Computed values

Cs4KAt5 [I4/mmm]
functional: r²SCAN+rVV10
main component Vzz of the EFG tensor at K: -0.62 ×10²¹ V/m²
(Vxx − Vyy)/Vzz at the K site: 0.00
unsigned quadrupole coupling constant (QCC) of K: 0.898 MHz
highest ν_NQR(K): 0.449 MHz

Ti2AuGa3 [Imm2, orthorhombic]
functional: r²SCAN
main component Vzz of the EFG tensor at Ti: -6.20 ×10²¹ V/m²
(Vxx − Vyy)/Vzz at the Ti site: 0.09
unsigned quadrupole coupling constant (QCC) of Ti: 37.0 MHz
highest ν_NQR(Ti): 7.93 MHz

SrAgBi2 [P4/nmm]
functional: r²SCAN+rVV10
main component Vzz of the EFG tensor at Sr: 0.55 ×10²¹ V/m²
(Vxx − Vyy)/Vzz at the Sr site: 0.00
unsigned quadrupole coupling constant (QCC) of Sr: 4.02 MHz
highest ν_NQR(Sr): 0.671 MHz
main component Vzz of the EFG tensor at Ag: 0.95 ×10²¹ V/m²
(Vxx − Vyy)/Vzz at the Ag site: 0.00

CrHfSe4 [P2/m, monoclinic]
functional: r²SCAN+rVV10
main component Vzz of the EFG tensor at Cr: 2.23 ×10²¹ V/m²
(Vxx − Vyy)/Vzz at the Cr site: 0.31
unsigned quadrupole coupling constant (QCC) of Cr: 8.09 MHz
highest ν_NQR(Cr): 4.11 MHz
main component Vzz of the EFG tensor at Hf: -6.88 ×10²¹ V/m²
(Vxx − Vyy)/Vzz at the Hf site: 0.15

La3CoAl3Ge2 [P-62m]
functional: r²SCAN
main component Vzz of the EFG tensor at La: 4.81 ×10²¹ V/m²
(Vxx − Vyy)/Vzz at the La site: 0.88
unsigned quadrupole coupling constant (QCC) of La: 23.9 MHz
highest ν_NQR(La): 4.70 MHz
main component Vzz of the EFG tensor at Co: 5.43 ×10²¹ V/m²
(Vxx − Vyy)/Vzz at the Co site: 0.00

Sr4LaO(BO3)3 [Cm, monoclinic]
functional: r²SCAN
main component Vzz of the EFG tensor at La: -15.1 ×10²¹ V/m²
(Vxx − Vyy)/Vzz at the La site: 0.16
unsigned quadrupole coupling constant (QCC) of La: 75.4 MHz
highest ν_NQR(La): 16.1 MHz

CaAl2Br8 [C2/c, monoclinic]
functional: r²SCAN+rVV10
main component Vzz of the EFG tensor at Ca: -0.27 ×10²¹ V/m²
(Vxx − Vyy)/Vzz at the Ca site: 0.72
unsigned quadrupole coupling constant (QCC) of Ca: 0.269 MHz
highest ν_NQR(Ca): 0.054 MHz
main component Vzz of the EFG tensor at Al: -1.39 ×10²¹ V/m²
(Vxx − Vyy)/Vzz at the Al site: 0.13

C10H15Br2Cl3O [P21]
functional: r²SCAN+rVV10
main component Vzz of the EFG tensor at O: -17.4 ×10²¹ V/m²
(Vxx − Vyy)/Vzz at the O site: 0.93
unsigned quadrupole coupling constant (QCC) of O: 10.8 MHz
highest ν_NQR(O): 2.89 MHz

FeGa2SeS3 [P1]
functional: r²SCAN
main component Vzz of the EFG tensor at Fe: 13.0 ×10²¹ V/m²
(Vxx − Vyy)/Vzz at the Fe site: 0.94
main component Vzz of the EFG tensor at Se: -20.6 ×10²¹ V/m²
(Vxx − Vyy)/Vzz at the Se site: 0.61

NaPtIO6 [P-31c, trigonal]
functional: r²SCAN
main component Vzz of the EFG tensor at Na: -0.51 ×10²¹ V/m²
(Vxx − Vyy)/Vzz at the Na site: 0.00
unsigned quadrupole coupling constant (QCC) of Na: 1.29 MHz
highest ν_NQR(Na): 0.646 MHz
main component Vzz of the EFG tensor at I: 8.50 ×10²¹ V/m²
(Vxx − Vyy)/Vzz at the I site: 0.00

CsMnAmSe3 [Cmcm, orthorhombic]
functional: r²SCAN+rVV10
main component Vzz of the EFG tensor at Cs: 4.30 ×10²¹ V/m²
(Vxx − Vyy)/Vzz at the Cs site: 0.53
unsigned quadrupole coupling constant (QCC) of Cs: 0.357 MHz
highest ν_NQR(Cs): 0.074 MHz
main component Vzz of the EFG tensor at Mn: -3.32 ×10²¹ V/m²
(Vxx − Vyy)/Vzz at the Mn site: 0.66

SrCa2Rh6P6 [Immm]
functional: r²SCAN
main component Vzz of the EFG tensor at Sr: 1.66 ×10²¹ V/m²
(Vxx − Vyy)/Vzz at the Sr site: 0.57
unsigned quadrupole coupling constant (QCC) of Sr: 12.2 MHz
highest ν_NQR(Sr): 1.98 MHz
main component Vzz of the EFG tensor at Ca: -0.72 ×10²¹ V/m²
(Vxx − Vyy)/Vzz at the Ca site: 0.71